According to r²SCAN, the 119Sn Mössbauer parameters of Sr2Pd4AuSn3 [P-4m2] has an average Mössbauer isomer shift (IS) referenced to CaSnO3 or SnO2 of 1.87 mm/s.
At the r²SCAN level, the 119Sn Mössbauer spectrum of SrRh2Sn4 [Pnma] shows an average Mössbauer isomer shift (IS) referenced to CaSnO3 or SnO2 of 1.95 mm/s.
At the r2SCAN+rVV10 level, the 119Sn Mössbauer parameters of Sn3S [Pmm2] shows an average Mössbauer isomer shift (IS) referenced to CaSnO3 or SnO2 of 2.62 mm/s.
According to r²SCAN, the 119Sn Mössbauer spectrum of PdPt2Sn4 [C2/m] has an average Mössbauer isomer shift (IS) referenced to CaSnO3 or SnO2 of 2.05 mm/s.
At the r²SCAN level, the 119Sn Mössbauer parameters of La6Pt2Sn [Immm] shows an average Mössbauer isomer shift (IS) referenced to CaSnO3 or SnO2 of 1.93 mm/s.
At the r²SCAN level, the 119Sn Mössbauer parameters of SrPtSn3 [I4mm] shows an average Mössbauer isomer shift (IS) referenced to CaSnO3 or SnO2 of 2.12 mm/s.
According to r²SCAN, the 119Sn Mössbauer spectrum of LaPdSn4 [Cmcm] has an average Mössbauer isomer shift (IS) referenced to CaSnO3 or SnO2 of 2.26 mm/s.
According to r²SCAN, the 119Sn Mössbauer parameters of Ca2NiRhSn4 [Amm2] has an average Mössbauer isomer shift (IS) referenced to CaSnO3 or SnO2 of 1.93 mm/s.